Calculated properties

Al3Sc (Pm-3m), free-standing 0.61 nm thick (100) film, 3 atomic layers, both faces Al-terminated, with 6 H atoms/nm² adsorbed in an ordered layer on the top face, 300 K, current along [010] by RPBE on rescaled r²SCAN geometries (remark: not checked against measurements) → ballistic conductance per width 5.18 G₀/nm, ballistic conductance per cross-sectional area 0.647 ×10¹⁵ S/m², ratio to the bulk's ballistic conductance per area 1.13, ratio to the bulk's conductivity (at the same constant relaxation time) 0.835, ratio to the clean film's ballistic conductance (along the same crystal direction) 0.915
cubic iridium (Fm-3m), free-standing 1.16 nm thick (100) film, 6 atomic layers, with 6.7 H atoms/nm² adsorbed in an ordered layer on the top face by RPBE on rescaled r²SCAN geometries (remark: this method missed its lab check on elements' work functions) → work function (mean of the top and bottom faces) 5.44 eV
threefold-coordinated Si atom with one dangling bond and three Si neighbours, near the interface between SiO2 and Si(001), 0.7 Å into the Si from interface 2, total charge +1, reaction: Si-H + H in a bond of the channel → bare Si + H2 by r²SCAN + transition-state theory with a kT/h prefactor (remark: one path at one site in one model; the same calculation in HSE06 missed its lab check) → log10 of the zero-point-corrected reverse rate per second (at 125 °C) 8.1, log10 of the zero-point-corrected reverse rate per second (at 400 °C) 10.3
V_Ge near the fully strained Si0.75Ge0.25/Si(001) heterointerface, 3.4 Å into the Si0.75Ge0.25 from interface 1, at a site bonded to 2 Ge + 2 Si by HSE06 (remark: one site in one model; shallow levels aren't counted; includes a wider rearrangement of the stack) → stable charge with the Fermi level at the VBM of Si0.75Ge0.25 0.00 e, stable charge with the Fermi level at the CBM of Si0.75Ge0.25 -2 e
amorphous SiO2 with 4.1 OH per nm², reaction O-H* + RuO4 → O-RuO3(OH)*, 1.45 nm² cell, gas at 10 Pa by transition-state theory on r²SCAN+rVV10 (remark: this method missed its lab check on sticking probabilities; one patch of a glass that a learned potential made; the slab has a lower form) → Arrhenius activation energy of the reaction from the adsorbed state (250 °C) 1.13 eV, log10 of the prefactor of the reaction from the adsorbed state in s⁻¹ (250 °C) 11.0, log10 of the rate constant of the reaction from the adsorbed state in s⁻¹ (250 °C) 0.2, log10 of the reverse rate constant in s⁻¹ (250 °C) 12.1, log10 of the forward rate per site in s⁻¹, ignoring the reverse reaction (250 °C) -5.7
unsupported ZnO(110) film (NaCl structure, Fm-3m, 7 cation layers), bare by HSE06 on r²SCAN+rVV10 geometries (remark: not checked against measurements; it may have no barrier to the lower form; only metastable) → surface energy (mean of both faces) 1.63 J/m2, energy relative to the bulk wurtzite (P63mc) phase 637.8 meV per cation, magnitude of the difference between its faces' vacuum levels 0.00 eV
amorphous Si3N4, surface groups: 4.3 NH2/nm² + 4.3 NH/nm², reaction N-H* + Ru(PhEt)(Et-chd) → N-Ru(Et-chd)(PhEt·H)* (Ru(PhEt)(Et-chd) = (1-ethyl-1,4-cyclohexadiene)(ethylbenzene)ruthenium) at a full inhibitor layer of acetylacetone (enol) (bound by Hacac + NH2* → C5H7O2* + NH3; 3.4 per nm²), 1.16 nm² cell by HSE06-D3(BJ)//r²SCAN+rVV10 (remark: not checked against measurements; from a constrained structure, not a true saddle; its edge-sharing tetrahedra may be unusually reactive; one patch of a glass that a learned potential made; the slab has a lower form) → transition-state energy (relative to the separated reactants) 7.75 eV, shift of the transition-state energy by the inhibitor (inhibited less uninhibited surface, each at its best site) 6.77 eV
a 6-atom Sn cluster on bare tetragonal W2N(001), of the β-Mo2N type, lowest form found, unreacted with the surface by RPBE (remark: the same calculation in r2SCAN+rVV10 missed its lab check; the surface is metastable, as it has a lower form) → binding energy per atom against isolated adatoms (positive if bound) -0.35 eV, energy to detach one atom as an isolated adatom -0.92 eV, binding energy per atom against free atoms (positive if bound) 3.57 eV, energy to split into adsorbed clusters of 4 and 2 atoms -0.23 eV, energy to split into adsorbed clusters of 3 and 3 atoms -0.49 eV
YAG (YAG) (Ia-3d), Si_i by r²SCAN with HSE06 band edges (remark: a further charge may be stable; a lower state may be missing) → highest stable charge 4 e, lowest stable charge 0.00 e
P–Hg pair (neutral atoms, isolated), lowest electronic state found, positive if the Hg end is positive by scalar-relativistic r²SCAN → dipole moment (0.25 Å apart) 0.23 D, dipole moment (0.3 Å apart) 1.05 D, dipole moment (0.35 Å apart) 2.41 D, dipole moment (0.4 Å apart) 3.34 D, dipole moment (0.45 Å apart) 3.93 D, dipole moment (0.5 Å apart) 4.16 D
tetragonal molybdenum disilicide (I4/mmm), Na_Mo, rich limits set by the pure elements or spontaneous vacancies, ignoring other compounds by optB86b-vdW on r²SCAN geometries (remark: not checked against measurements; may not be converged with the cell's size) → solution energy (Mo-rich, Na from bulk Na) 4.50 eV, solution energy (Si-rich, Na from bulk Na) 3.12 eV
gaseous W(CO)(PH3)⁺, sextet, cation of: carbonyl(phosphine)tungsten by ωB97X-D3(BJ) → zero-point energy 0.948 eV, lowest harmonic wavenumber 44 cm-1, highest harmonic wavenumber 2540 cm-1
a-InGaZnO (In:Ga:Zn = 5:1:3), In atom (neighbours O at 2.05, 2.13, 2.13, 2.14 and 2.33 Å; nearest metal Zn at 2.89 Å; 2.25 Å from the defect) at an O vacancy (charge +1; the missing O was bonded to 3 In and 1 Zn; nearest metals Zn at 1.9 Å, In at 2.1 Å, In at 2.2 Å, In at 2.8 Å and Zn at 3.0 Å) by LAK on r²SCAN geometries (remark: not checked against measurements; a learned potential made the glass; it may ionize in a larger cell; the isotropic part lacks core polarization; this form is never the stable one in HSE06) → isotropic ¹¹⁵In hyperfine coupling 101 MHz, principal ¹¹⁵In hyperfine value (smallest in size) 95.0 MHz, principal ¹¹⁵In hyperfine value (middle in size) 96.0 MHz, principal ¹¹⁵In hyperfine value (largest in size) 111 MHz
a parallel bilayer of MoSe2 on WSe2 in AbA BcB stacking, sites lettered from the bottom, anions in capitals, strained to a common lattice, doped by two symmetric gates, carriers at 300 K, atoms held fixed, steps are vacuum above minus below, each extrapolated to the plane midway between the outermost atoms by r²SCAN+rVV10 (remark: this method missed its lab check) → electrostatic potential step with 3×10¹³ holes per cm² -119.9 mV, electrostatic potential step with 1×10¹³ holes per cm² -96.6 mV, electrostatic potential step with 0.3×10¹³ holes per cm² -87.2 mV, electrostatic potential step with no carriers -82.9 mV, electrostatic potential step with 0.3×10¹³ electrons per cm² -109.1 mV, electrostatic potential step with 1×10¹³ electrons per cm² -162.1 mV
Hg–Pb pair (neutral atoms, isolated), lowest electronic state found, relative to the separate atoms by scalar-relativistic LDA (remark: not checked against measurements; lacks spin-orbit coupling, which matters here) → interaction energy (1.2 Å apart) 173.0 eV, interaction energy (1.3 Å apart) 113.5 eV, interaction energy (1.4 Å apart) 73.76 eV, interaction energy (1.5 Å apart) 47.71 eV, interaction energy (1.6 Å apart) 30.70 eV, interaction energy (1.8 Å apart) 12.25 eV
single Nb atom on free-standing monolayer 1H-WS2 with a single W vacancy, where it lands, in a periodic sheet of 80 atoms by r²SCAN+rVV10 → highest filled level relative to the vacuum (on the atom's side) -5.92 eV, lowest empty level relative to the vacuum (on the atom's side) -5.78 eV
gaseous IrS, name: iridium monosulfide by ωB97M-V without VV10//ωB97X-D3(BJ) (remark: not checked against measurements) → mean static electronic polarizability 9.60 Å³
4H-SiC (P63mc), B on C's site, 4H polytype, quasi-cubic (k) C site, charge -1, no free-carrier scattering, 1e20 defects/cm³ by HSE06 (partly with r²SCAN force constants) + T-matrix and Boltzmann transport (remark: the same calculation in r2SCAN missed its lab check on dopants that give free carriers; the defect's scattering is probably a little low; the change in the bonds probably reaches beyond the atoms calculated) → lattice thermal conductivity at 300 K (perpendicular to c) 461 W/(m K), lattice thermal conductivity at 300 K (along c) 376 W/(m K)
Ni–Sb pair (neutral atoms, isolated), lowest electronic state found, the interaction energy over the bare nuclei's repulsion by scalar-relativistic r²SCAN (remark: not checked against measurements) → screening function (0.7 Å apart) 0.0225, screening function (0.8 Å apart) 0.0157, screening function (0.9 Å apart) 0.0111, screening function (1 Å apart) 0.00770, screening function (1.1 Å apart) 0.00524, screening function (1.2 Å apart) 0.00354
adsorption system of Mo(C6H6)2 on hydroxylated Al2O3(0001) (α phase), 15.3 bridging OH nm^-2, coverage 0.73 per nm², intact by RPBE-D3//r²SCAN+rVV10 (remark: not checked against measurements) → adsorption energy (negative if bound) -0.87 eV
InGaZnO4 (P2/m), vacancy of Ga, Ga and Zn ordered in rows, charge -2, spin 1/2, about Cs symmetry, nucleus: O with 2 Ga at 1.91 Å and 1 Zn at 1.99 Å, 2.59 Å from the atom with the most spin, mean of 2 alike by HSE06 (remark: this charge is never the stable one; a lower, rearranged state exists; the state is in doubt) → principal ¹⁷O hyperfine value (smallest in size) -0.06 MHz, principal ¹⁷O hyperfine value (middle in size) -0.39 MHz, principal ¹⁷O hyperfine value (largest in size) -21.1 MHz, core-polarization part of the isotropic ¹⁷O hyperfine coupling 5.37 MHz
gas-phase reaction TaCl4(OEt) → TaHCl4 + MeCHO by ωB97M(2)//PBE0-D3(BJ) (remark: not checked against measurements) → reaction enthalpy at 298 K 223.0 kJ/mol
Ba-doped polar orthorhombic HfO2 (Pca2₁) with Ba on 3.12% of cation sites and charge-compensating vacancies on 1.56% of O sites, (111) film at +2% biaxial strain, one quasi-random Hf31BaO63 cell, uniform polarization reversal with oxygen crossing the cation planes, through Pbcm by HSE06 on r²SCAN+rVV10 geometries → theoretical band gap (at the transition state) 5.11 eV
free-standing (001) slab of tetragonal (P42/nmc) HfO2 with 6 cation layers, indexed on a 3.6 × 3.6 × 5.2 Å cell, with 2 × (O added as a peroxide) on each face per 25 Å² cell by HSE06 on r²SCAN+rVV10 geometries (remark: not checked against measurements; it may have no barrier to the lower form; only metastable) → surface energy (mean of both faces, relative to the crystal and free O2 at 0 K) 2.03 J/m2, energy relative to the bulk monoclinic (P21/c) phase and free O2 at 0 K 692.2 meV per cation, energy change from the bare film (per O added as a peroxide, taking up O2, negative if favorable) 0.558 eV, magnitude of the difference between its faces' vacuum levels 1.64 eV, change in ionisation energy from the bare film (from the bulk band edge, mean of both faces) 0.39 eV
otherwise Cl-terminated Ge(001)-(2×1), reaction SiHCl3(g) → SiHCl2* + Cl* (dissociative adsorption) at the two atoms of one dimer (bare Ge and bare Ge), 2.56 nm² cell by RPBE//r²SCAN+rVV10 (remark: r2SCAN+rVV10 missed its lab check on barriers) → activation barrier (from the adsorbed state) 0.87 eV, transition-state energy (relative to the separated reactants) 1.01 eV, reverse barrier 1.05 eV, overall barrier (largest rise from any state to a later one) 1.01 eV
fluorosilicate glass (SiOF) with 7% F (modelled as Si36F8O68), reaction Si-F + HCl → Si-Cl + HF of one molecule with one Si-F bond, at one 1.57 Å bond picked as typical, with the attacked Si bonded to 1 F and 3 O, and the leaving F to 1 Si by r²SCAN+rVV10 (remark: the glass is a bond-switching model) → theoretical gap of the cell at Γ (before the molecule comes) 6.42 eV, theoretical gap of the cell at Γ (with the molecule beside it, before it reacts) 6.01 eV, theoretical gap of the cell at Γ (at the transition state) 6.19 eV, theoretical gap of the cell at Γ (in the product) 6.32 eV
glassy Si2N2O, reaction Si-O + HCl → Si-Cl + H-O of one molecule with one Si-O bond, at the bond with the lowest transition state found by PBE0-D3(BJ) on r²SCAN+rVV10 geometries (remark: barely checked against measurements; a learned potential made the glass; probably about 0.2 eV too low, to judge by coupled cluster on molecules; the molecule may have easier ways to react; the attacked bond doesn't fully break) → activation barrier (from the molecule's lowest state beside the bond) 0.40 eV
Mo(110), with half a layer of O in threefold hollows (2×1), N atom (bonded to 2 C and Si) of intact adsorbed SiH3(NiPr2), coverage 0.89 per nm² by r²SCAN ΔSCF on r²SCAN+rVV10 geometries (remark: its lab check passed, but had no case like this; at best metastable, as a reacted form is lower; the hole is probably overscreened in this small cell) → core-level N 1s binding energy (from the Fermi level, calibrated to one measured line) 398.25 eV
self-trapped-hole peroxide state (q = +2) in a-In-Ga-Zn-O with In:Ga:Zn = 1:4:1, on atoms within a few Å of an O site at the top of the valence band, originally bonded to Ga at 1.80 Å, In at 2.07 Å, Zn at 2.09 Å, Fermi level at the conduction band minimum, against the perfect film by r²SCAN (remark: a learned potential made the glass; not checked against measurements, and a related check on crystals missed; one site in one model; includes a lasting rearrangement of the glass) → formation energy (charge +2) 3.35 eV
[Fe(C6H5O7)(H2O)3]⁻ in aqueous solution, octahedral, quintet, ligand bound by 1 alcohol OH and 2 carboxyl O, protonated at coordinated alcohol O; ligand, in any protonation state: citrate by ωB97M-V/SMD//B3LYP-D4 with no outer waters → lowest Wiberg bond order from Fe to the ligand's carboxyl O 0.19, highest Wiberg bond order from Fe to the ligand's carboxyl O 0.22, Wiberg bond order from Fe to the ligand's alcohol OH 0.15, lowest Wiberg bond order from Fe to water 0.14, highest Wiberg bond order from Fe to water 0.15
(2×2)-O/Ru(0001) (0.25 ML, hcp hollow), Cl atom (in Cl3Ti; bonded to Ti, and to Ru of the surface; one of 2 alike) of the adsorbed product of the step TiCl4 → TiCl3* + Cl*, coverage 0.99 per nm² by PBEsol ΔSCF on r²SCAN+rVV10 geometries (remark: its lab check passed, but had no case like this; the product may have lower forms) → core-level Cl 2p3/2 binding energy (from the Fermi level, calibrated to one measured line) 198.27 eV
single Al-for-Si substitution 0.6 Å under the mixed Co–Si termination of CoSi(100) by rev-vdW-DF2 → height of Al above the clean surface's top atoms -0.56 Å, displacement of Al from the lattice site 0.09 Å, distance from Al to the nearest Co 2.36 Å, distance from Al to the nearest Si 2.65 Å, Bader charge of Al 1.78 e, largest displacement of a host atom 0.13 Å